Simulation summary

According to r²SCAN+rVV10, SrY₆OsBr₁₂ (R-3, No. 148) has a minimum Y–Os interatomic distance of 2.67 Å, a minimum Y–Br interatomic distance of 2.90 Å and a minimum Sr–Br interatomic distance of 3.03 Å.

At the r2SCAN level, Sc₃Mg₂Ag (P4/mmm, No. 123) shows a minimum Sc–Ag interatomic distance of 2.97 Å and a minimum Sc–Mg interatomic distance of 3.09 Å.